First-principles data

Calculations on Na replacing Zn neighboring S replacing O (NaZn–SO) in zinc oxide (charge 0, spin 1/2, about C3v symmetry, nucleus: Zn with 4 O at 1.96 to 1.98 Å, 4.58 Å from the atom with the most spin, mean of 6 alike) with HSE (remark: this charge is never the stable one; the isotropic part lacks core polarization) yield a ⁶⁷Zn A-tensor principal value closest to zero of -1.74 MHz, a ⁶⁷Zn principal hyperfine coupling constant (intermediate in magnitude) of -2.39 MHz and a ⁶⁷Zn HFC tensor eigenvalue of greatest magnitude of -2.68 MHz.